Simulation summary

Task: estimate the EAM (force field) result for Ta4MoWFe2 in P4/mmm (SL with (m, n) = (1, 1)).
Answer: volume per atom 15 Å³/atom

Q: What does MACE-MPA-0 (machine-learned potential) give for Zr4Ni in I4/m?
A: The Voigt–Reuss–Hill shear modulus is 32.51 GPa, the VRH-averaged elastic modulus E is 88.40 GPa, the elastic stiffness constant C11 is 154.5 GPa, the elastic stiffness constant C12 is 77.25 GPa, the elastic stiffness constant C13 is 80.71 GPa and the elastic stiffness constant C33 is 157.7 GPa.